Computed values

| Formula | Space group | Theory | Conduction-band effective mass [m0] |
|---|---|---|---|
| monoclinic SnGeSSe3 | Cm | r2SCAN+D3(BJ) | 0.32 |
| GeZnSnO4 | Imma | PBEsol | 0.97 |